First-principles data

formula; space group; case; theory; defect relaxation volume away from the fault, in the bulk-like region [Å^3]
SiC; P63mc; Zr on Si's site at the triple Shockley stacking fault (5,3) on (0001), 4H polytype, Zhdanov numbers counted towards the Si face, charge 0; r²SCAN (VASP); 10.8